Computed values

compound  symmetry  case  functional  remark  result
hydroxylated m-ZrO2(-111) surface (4.5 bridging OH/nm²)  -  reaction O-H* + Ru(EtCp)2 → O-Ru(EtCp)* + EtCpH (Ru(EtCp)2 = bis(ethylcyclopentadienyl)ruthenium) at a full inhibitor layer of butanal (bound by butanal + H* → C4H9O*; 3.0 per nm²), less one molecule per cell,, lateral cell area: 1.33 nm²  rev-vdW-DF2//r2SCAN+rVV10  not checked against measurements; an unconfirmed saddle  apparent barrier (transition state vs. separated reactants) 1.41 eV; E_TS − E_IS, with the adsorbed state as initial state (IS) 2.35 eV; transition-state energy difference between the inhibited and uninhibited surfaces (inhibited − uninhibited, each at its best site) 0.52 eV
alpha-quartz SiO2  P3221, #154  copper dopant on a silicon site, charge 0, spin 3/2, about C2 symmetry, nucleus: Cu with 4 O at 1.78 to 1.79 Å, part of the defect and with the most spin  HSE06  not checked against measurements  ⁶³Cu quadrupole coupling constant C_Q 7.94 MHz; quadrupole asymmetry parameter 0.23
gaseous RhCl3  -  10 Pa in 100 Pa of N2  r2SCAN-D4//PBE0-D3(BJ)  not checked against measurements; a ground state's spin is unsure  log10 of the equilibrium fraction of formula units present as monomers at 100 °C -5.6; log10 of the equilibrium fraction of formula units present as monomers at 200 °C -3.0; log10 of the equilibrium fraction of formula units present as monomers at 300 °C -1.3; log10 of the equilibrium fraction of formula units present as monomers at 400 °C -0.3
4H-SiC  -  nickel dopant on a silicon site, 2b site, 4 C neighbours, mean distance 1.89 Å, μ_i = μ_i(elemental phase)  rev-vdW-DF2 with HSE06 band edges  not checked against measurements  formation energy ΔE_f with the Fermi level at the center of the bandgap 4.21 eV; stable charge state q at midgap E_F -1 e
amorphous mixed oxide of indium, gallium and zinc in the atomic proportions 2:3:1  -  metal with a share of the trapped electrons at interstitial H (charge -1; with two electrons trapped on metals)  r2SCAN ΔSCF  not checked against measurements; a learned potential made the glass; some sites may ionize in a larger cell; some sites include a lasting rearrangement of the glass; most sites are probably less stable than at charge +1  1σ scatter in ΔE_B(Ga 2p) over 7 sites where the atom is Ga 0.21 eV
amorphous WO3 with 4.1 OH per nm² (a model of tungsten's native oxide)  -  inhibitor layer of butanethiol (bound by BuSH + OH* → C4H9S* + H2O), 1.46 nm² cell, 0.7 molecules per nm²  r2SCAN+rVV10  one patch of a glass that a learned potential made; this layer may not form  mean S-W bond length to the surface 2.39 Å; Bader charge of the largest adsorbed moiety of a molecule, averaged over the molecules -0.29 e; change in surface dipole moment per simulation cell from the uninhibited surface (positive when its positive end faces outward) 0.15 e Å
cubic Ge  Fd-3m, #227  γ-line for a rigid shift of 1/2[1-10] on the (111) plane, shuffle-set slip, 2×10²⁰ conduction electrons per cubic centimeter  PBEsol on r2SCAN geometries  not checked against measurements  γ_usf with in-plane atomic positions held fixed and relaxation along the plane normal 1155 mJ/m²
oxygen atom at a regular site near the amorphous Al2O3/amorphous InGaZn4O7 interface  -  1.9 Å into the amorphous Al2O3 from interface 1, total charge +1, reaction: O-H → H on another O, sought towards the channel's middle  HISS + transition-state theory with a kT/h prefactor  one path at one site in one model; the products have a lower arrangement; not checked against measurements  log10 k_r (s⁻¹, ZPE-corrected, T = 125 °C) 4.6; log10 k_r (s⁻¹, ZPE-corrected, T = 400 °C) 8.3
metathesis reaction MoO2I2 + SiH2Cl2 → MoH(O)2I + SiHCl2I in the gas phase  -  -  r2SCAN-D4//ωB97X-D3(BJ)  not checked against measurements  ΔH‡(298 K) relative to separated reactants on the singlet surface 109.0 kJ/mol
Br/TiSi(210) (atomic adlayer, Si-terminated substrate, b < c < a)  -  simulation cell of 0.97 nm² in the surface plane  r2SCAN+rVV10//rev-vdW-DF2  not checked against measurements; at best metastable in rev-vdW-DF2; lies above a mixture of thinner and denser layers in rev-vdW-DF2  E_form per adsorbate (mean, 11.3 nm⁻², Br2(g) reference) -1.10 eV
amorphous In-Ga-Zn oxide (In:Ga:Zn = 4:1:1)  -  In atom (bonded to 5 O; 3.44 Å from the defect) at an O vacancy holding one H (charge -1; as H on metal; the missing O was bonded to 2 In and 1 Ga; nearest metals In at 1.7 Å, In at 1.8 Å, In at 2.1 Å, In at 3.0 Å and In at 3.6 Å)  HSE06 on r2SCAN geometries  such values missed their lab check, which had only other elements; a learned potential made the glass; it may ionize in a larger cell; metals trap two of the electrons, and in HSE06 such forms are almost never as stable as charge +1  ¹¹⁵In quadrupole coupling C_Q (eQV_zz/h) 282 MHz
MgO  -  manganese dopant on a magnesium site, charge q = 0, 2S = 5, n_def = 1×10²⁰ cm⁻³  r2SCAN + T-matrix and Boltzmann transport  this method missed its lab check; leaves out scattering by the defect's spin or reorientation  lattice thermal conductivity (T = 300 K, boundary mean free path Λ_b = 20 nm) 17.9 W m⁻¹ K⁻¹; lattice thermal conductivity (T = 300 K, boundary mean free path Λ_b = 100 nm) 28.2 W m⁻¹ K⁻¹; lattice thermal conductivity (T = 300 K, boundary mean free path Λ_b = 1000 nm) 37.5 W m⁻¹ K⁻¹
gas-phase reaction HfI4 + cyclo[NHSiH2NHSiH2] → Hf(cyclo[NSiH2NHSiH2])I3 + HI  -  second reactant: a molecular model of a silazane ring of two Si; surface modeled: silicon nitride  PW6B95-D3(BJ)//ωB97X-D3(BJ)  not checked against measurements; a structure keeps a stray imaginary mode  ΔH‡(298 K) relative to separated reactants on the singlet surface 36.5 kJ/mol
gaseous Ir(CO)4  -  name: tetracarbonyliridium  r2SCAN-D4//ωB97X-D3(BJ)  not checked against measurements  ionization energy without geometry relaxation 7.51 eV; adiabatic ionisation energy 7.20 eV; EA_v 2.07 eV; AEA 3.05 eV; anion VDE 3.79 eV
gas-phase reaction MoOF4 + Si(OCH3)(OSiH3)3 → MoO(OSi(OSiH3)3)F3 + CH3F  -  second reactant: a molecular model of a methoxy group; surface modeled: silica  ωB97M-V//ωB97X-D3(BJ)  -  Eckart κ(T) for the highest transition state at T = 100 °C 1.3; Eckart κ(T) for the highest transition state at T = 200 °C 1.2; Eckart κ(T) for the highest transition state at T = 300 °C 1.1; Eckart κ(T) for the highest transition state at T = 400 °C 1.1
dissociative ionization of gaseous OsF2 into OsF + F⁺ + 2 e⁻ by electron impact  -  -  CCSD(T)//ωB97X-D3(BJ)  not checked against measurements; includes a large, rough spin-orbit shift  thermodynamic energy threshold E_thr at 0 K 22.50 eV